{"formula": "bare, unpassivated (100) TiN", "case": "surface Ti atom (bonded to 5 N and H, and to Si of the adsorbate; 0.1 Å below the adsorbate-free surface's top heavy atom) beside the adsorbed product of the step Si2H6 → SiH3* + SiH3*, areal coverage of 0.86 per square nanometer", "xc": "r2SCAN+rVV10", "remark": "the product may have lower forms", "shortest Ti–N bond length [Å]": 2.07, "largest bond length d(Ti–N) [Å]": 2.14, "d_Ti-H [Å]": 2.08, "Ti–Si bond length to the adsorbate [Å]": 3.04}
{"formula": "(001)-oriented anatase TiO2 after surface hydroxylation (4.7 × 10¹⁴ terminal OH groups/cm²)", "case": "Ti atom (in C6H18N3O3Ti; bonded to 3 N, and to O of the surface) of the adsorbed product of the step O-Ti(NMe2)3* + O3 → O-Ti(NMe2)2(NMeCH2-OOOH)* (earlier: Ti(NMe2)4 binds at O-H and loses NMe2 as HNMe2), areal coverage of 0.78 per square nanometer", "xc": "r2SCAN+rVV10", "remark": "the real surface's full reconstruction is left out; the product may have lower forms", "shortest Ti–N bond length [Å]": 1.87, "largest bond length d(Ti–N) [Å]": 1.94, "Ti–O(surf) bond length [Å]": 1.89, "vertical distance above the highest heavy atom of the adsorbate-free surface [Å]": 1.9}